DFT results

Task: estimate the r²SCAN result for PbB2Se4 in #14.
Answer: shear modulus 11 GPa and Young's modulus 28 GPa